Computed values

double perovskite Ba$_2$MgTeO$_6$ | DFT-r2SCAN | density 6.44 g/cm³ | energy above competing phases -77 meV/atom | cohesive energy 5.03 eV/atom
CsCl-type AgBr in Pm$\bar{3}$m, #221 | r2SCAN, of the electrons alone | refractive index 2.414 | birefringence 0.000; vs expt.: AgBr (cubic, Fm-3m): refractive index 2.252 (293 K)
GaSbO4 in P-421m | DFT-HSE06 | theoretical least direct gap 3.02 eV
ordered GeAs$_{0.75}$P$_{1.25}$ in Cm, #8 | r2SCAN+rVV10 | density 3.95 g/cm³ | energy above competing phases 8 meV/atom | cohesive energy 3.62 eV/atom